compound & symmetry & theory & result \\
\hline
Y4P2Se3 & P-6m2 & PBEsol & C44 10.54 GPa; highest Γ-point phonon frequency of the simulation cell 258.2 1/cm; ν (Hill average) 0.361; longitudinal wave velocity of the polycrystalline aggregate 4.331 km/s; polycrystalline transverse sound velocity 2.017 km/s; Debye temperature from elastic constants 228.7 K \\
ordered Hg0.5Zn0.5Se0.5S0.5 & P3m1 & PBE & C44 17.49 GPa; ν (Hill average) 0.334; longitudinal wave velocity of the polycrystalline aggregate 3.483 km/s; polycrystalline transverse sound velocity 1.738 km/s; Debye temperature from elastic constants 198.3 K \\
ordered Ga0.5In0.5N & P3m1 & SevenNet-0+D3(BJ) (machine-learned potential) & C44 54.90 GPa; ν (Hill average) 0.319; longitudinal wave velocity of the polycrystalline aggregate 6.035 km/s; polycrystalline transverse sound velocity 3.113 km/s; Debye temperature from elastic constants 435.0 K \\
AuInSe2 & R3m & PET-OMAD-S (machine-learned potential) & C44 6.96 GPa; ν (Hill average) 0.384; longitudinal wave velocity of the polycrystalline aggregate 3.059 km/s; polycrystalline transverse sound velocity 1.330 km/s; Debye temperature from elastic constants 148.6 K \\